Computed values

r²SCAN+D3(BJ) gives monoclinic AlCa<sub>2</sub>F<sub>8</sub> (C2/m, monoclinic) a volume of 12.5 Å³ per atom. OFR2 gives Ir2Au (I4/mmm) a volume of 15.2 Å³ per atom. LDA predicts that tetragonal AlIr<sub>2</sub>HfSr (I-4m2, tetragonal) has a volume of 19.8 Å³ per atom. WC gives wurtzite GaAs (remark: doubtful: it includes the strain energy of another functional's geometry) a formation energy of -0.30 eV per atom. Experimentally, GaAs (F-43m) has a formation enthalpy of -71 kJ/mol (298 K).